Cd7Se5Te2 (space group R3m) / MACE-MPA-0 (machine-learned potential) / formation energy -0.58 eV per atom
PtTa (space group No. 221) / DFT (LDA) / density of states within about 0.2 eV of the Fermi level 1.322 states/eV per atom / mean Fermi velocity 4.709 10⁵ m/s